DFT results

We ran PBE on an In-for-Zn substitution in HgZnTe2 in R3m (1 in 7) (remark: doubtful) and found that its substitutional energy is 0.5 eV.
We ran BLYP on a Bi-for-Ir substitution (site 1 of 2) in WIr3O8 in Immm (1 in 6) and found that its substitutional energy is 0.4 eV.
We ran revPBE on a P-for-Te substitution (3-fold site) in Sb4Se3Te3 in P-1 (1 in 9) (remark: doubtful: it includes the strain energy of another functional's geometry) and found that its substitutional energy is 1.1 eV.
When a Fe-for-Ga substitution (site 1 of 3) in Ga3AlAs4 in Pm (1 in 12) is calculated with MACE-MPA-0+D3(BJ) (machine-learned potential), the substitutional energy is 1.6 eV.
We ran PBE+D3(BJ) on a Si-for-In substitution in zinc-blende InSb in F-43m (1 in 16) (remark: doubtful: it includes the strain energy of another functional's geometry) and found that its substitutional energy is 1.0 eV.
When a Ni-for-Al substitution in G-phase MnAl12 (1 in 24) is calculated with PET-OMat-S (machine-learned potential), the substitutional energy is -0.5 eV.
When a S-for-P substitution (site 4 of 5) in In6P5As in P1 (1 in 10) is calculated with MS2 (remark: doubtful: it includes the strain energy of another functional's geometry), the substitutional energy is 0.2 eV.
When an As-for-Se substitution (next to 2 Ge and 1 Sn) in SnGeSe4 in P2/m (1 in 16) is calculated with LDA, the substitutional energy is 1.0 eV.
When substitutional Al in cubic diamond (C) (1 in 54) is calculated with BLYP (remark: doubtful: it includes the strain energy of another functional's geometry), the substitutional energy is 6.7 eV.
We ran MACE-MPA-0 (machine-learned potential) on In substituting for Cu in CuO in P42/mmc (1 in 16) and found that its substitutional energy is -1.0 eV.
When a P-for-C substitution (next to 2 Nb and 4 Ta) in TaNbC2 in Pmm2 (1 in 16) is calculated with SevenNet-0 (machine-learned potential), the substitutional energy is 0.2 eV.
When an Ag-for-Cd substitution in CdAl2Se4 in I4_1/amd (1 in 4) is calculated with LDA, the substitutional energy is 1.4 eV.
We ran SevenNet-l3i5 (machine-learned potential) on a Mo-for-Hf substitution in HfZrC2 in R-3m (1 in 7) and found that its substitutional energy is 2.0 eV.
We ran PBE on a Sn-for-Al substitution (next to 6 Al and 6 Ta) in Ta2HfAlC2 in P-6m2 (1 in 6) and found that its substitutional energy is 0.6 eV.
When a Nb-for-Mo substitution (site 2 of 2) in Mo3VS8 in Imm2 (1 in 6) is calculated with PBE+D3(BJ), the substitutional energy is -0.4 eV.
When a Se-for-N substitution (site 6 of 8) in Ge3Si3N8 in Pm (1 in 16) is calculated with RPBE+D3 (remark: doubtful: it includes the strain energy of another functional's geometry), the substitutional energy is 4.3 eV.